Compound  Symmetry  Case  Theory  Remark  Result
intermetallic Mo7Ir  Pm-3  -  HSE  doubtful: it includes the strain energy of another functional's geometry  formation energy per atom 0.03 eV per atom
Hf3Au6Zn2Ga  Immm  on the lattice of Hf3Rh6Zn2Ga  HSEsol  -  calculated electronic band gap 0.00 eV
tungsten molybdenum telluride WMoTe4  R3m  -  r2SCAN+rVV10  -  atomic volume 25.9 Å³ per atom
pyrite-type SnN2  -  -  PET-MAD-S 1.6 (machine-learned potential)  -  mean κ_lat (T = 300 K) 46.84 W/(m·K); mean κ_lat of the monoisotopic crystal at room temperature 55.88 W/(m·K)
magnesium cadmium selenide MgCd2Se3  P3m1  -  GGA-PBEsol  -  calculated electronic band gap 0.89 eV
Mg5 S1 Se3 Te1  R3m  -  GGA-PBEsol  -  conduction-band effective mass 0.20 m_e
lead cadmium tin selenide PbCdSn2Se4  P2/m  -0.8% biaxial strain in the (001) plane  DFT-LDA  -  atomic volume 24.9 Å³ per atom
Ga2 Ge2 O7  C2/m  -  DFT-LDA  doubtful: it includes the strain energy of another functional's geometry  formation energy per atom -1.92 eV per atom
Ca2CuN2  I4/mmm  -  r²SCAN  -  atomic volume 15.3 Å³ per atom
AuCuIn2Te4  I-42m  -  r²SCAN  -  a-axis lattice constant 6.346 Å; c 12.62 Å; ρ_calc 6.536 g/cc; mean nearest-neighbor separation 2.661 Å
intermetallic Ir2CoNi  C2/m  +1.5% uniaxial strain along [100]  GGA-PBEsol  without LO-TO splitting  highest Γ-point phonon frequency 255 cm-1
scandium monogermanide (ScGe)  Cmcm  -  HSE  -  lowest zone-center optical phonon frequency (negative if imaginary) 115.8 cm-1
GaO  Imm2  -0.5% uniaxial strain along [010]  vdW-DF3-opt1  -  calculated electronic band gap 1.51 eV
HfTa3Pd2Sb6  Fmm2  -  HISS  -  average DOS within approximately ±0.4 eV of the Fermi level 0.447 states/eV per atom; mixing enthalpy with respect to P-4m2 Ta2PdSb3 and P-4m2 Hf2PdSb3 11.37 meV per atom
silver dicyanamide (AgC2N3)  Cmcm  -  r2SCAN+D3(BJ)  -  ρ_calc 3.576 g/cc; mean nearest-neighbor separation 1.334 Å; a-axis lattice constant 3.397 Å; unit-cell parameter b 5.892 Å; c 16.14 Å; average distance from the Ag site to its 2 nearest neighbors 2.044 Å
tantalum zirconium carbide TaZrC  P31m  -  HSE  -  formation energy per atom -0.62 eV per atom
TiSnO4  Pmma  2 + 2 superlattice  r2SCAN0  -  calculated electronic band gap 4.73 eV
Ca1 Fe1 O1 Te1  P2_1/m  -  PBE0  -  magnetic moment per atom 0.00 Bohr magnetons per atom
As1 Li6 Sb1  P-6m2  -  GGA-PBEsol  -  formation energy per atom -0.66 eV per atom
Sr2TlInCl6  R3  -  GGA-PBEsol  -  average high-frequency dielectric constant 3.250; directionally averaged long-wavelength refractive index 1.803; birefringence n∥ − n⊥ relative to the optic axis -0.022
MgY2Ni  Cmmm  -  WC  -  average DOS within approximately ±0.4 eV of the Fermi level 0.809 states/eV per atom
alpha-oxygen  C2/m  at 3 GPa  r²SCAN  -  magnetic moment per atom 1.00 Bohr magnetons per atom
BaLa2Au  P4mm  -  PET-MAD-S 1.6 (machine-learned potential)  -  bulk modulus B0 28 GPa
Pb1 Se3 Te1 Zn3  R3m  -  PET-OMAD-S (machine-learned potential)  -  formation energy per atom -0.47 eV per atom
cadmium mercury zinc sulfide CdHg3ZnS5  R3m  -  SCAN+rVV10  -  formation energy per atom -0.44 eV per atom
intermetallic W3Ta  Pm-3n  -  r²SCAN  -  bulk modulus B0 280 GPa
O6 Se1 Sr2 Zn1  Fm-3m  -  sX-LDA  -  conduction-band effective mass 0.28 m_e
Sc2 Se1 Te1  R3m  -  DFT-LDA  -  atomic volume 21.6 Å³ per atom
intermetallic Zr4NiPd  P4/mmm  -  EAM (force field)  -  c44 65.97 GPa; polycrystalline Poisson's ratio ν (Hill average) 0.370; longitudinal acoustic velocity (polycrystalline average) 4.670 km s⁻¹; shear sound speed (polycrystalline) 2.123 km s⁻¹; Debye temperature from elastic constants 264.7 K
As1 Li3 S1 Se3  Cm  -  PET-MAD-S 1.6 (machine-learned potential)  -  GH 11.02 GPa; E_Hill 29.31 GPa; polycrystalline Poisson's ratio ν (Hill average) 0.330; longitudinal acoustic velocity (polycrystalline average) 3.631 km s⁻¹; shear sound speed (polycrystalline) 1.829 km s⁻¹; Debye temperature from elastic constants 214.7 K
SrMn2Sb2  I4/mmm  at 0.5 GPa  GGA-PBEsol  -  lowest zone-center optical phonon frequency (negative if imaginary) 63.69 cm-1
niobium rhenium molybdenum selenide NbReMo2Se8  Pmm2  -  GGA-PBEsol  -  average DOS within approximately ±0.4 eV of the Fermi level 0.417 states/eV per atom